Calculated properties

orthorhombic magnesium aluminum vanadium oxide (MgAlVO$_4$) (Imma, #74)
functional: DFT-r2SCAN
remark: the magnetic order is undecided
largest atomic moment: 1.52 μB
magnetisation: 0.00 T
lead of parallel spins over the best other order: -1 meV per magnetic atom

monoclinic Nd$_2$Zn$_2$SbAsO$_2$ (P2/m, #10)
functional: DFT-HSE06
remark: 4f moments left out
net moment: 0.00 μB/atom

tetragonal silver gold tantalum telluride (AgAu$_2$TaTe$_4$) (P$\bar{4}$2c, #112), (112) surface
functional: r2SCAN+rVV10
surface energy: 0.51 J/m2

orthorhombic rubidium yttrium silver selenide (RbY$_2$AgSe$_4$) (Cmcm, #63), elements: metals
functional: r2SCAN+rVV10
energy of the cheapest swap of two unlike atoms: 1.88 eV

tetragonal NaTh$_2$O$_2$Te$_2$Cl (I4/mmm, #139)
functional: r2SCAN+rVV10
energy of formation: -2.68 eV/atom

CdGa2O4 (R-3m)
functional: HSE06 with spin-orbit coupling where it matters, over all directions
mean electron mass: 0.26 m_e

beta-As2Te3 (R-3m)
functional: r2SCAN+D4
elongation of the equilibrium shape: 1
flatness of the equilibrium shape: 1.59
share of the equilibrium shape on its main form of face: 32 %
mean surface energy of the equilibrium shape: 0.22 J/m²
formation energy of a 5 nm particle: 0.067 eV per atom
sphericity of the equilibrium shape: 0.91

orthorhombic CaMn$_2$AsN (Cmcm, #63)
functional: DFT-HSE06
calculated band gap: 1.47 eV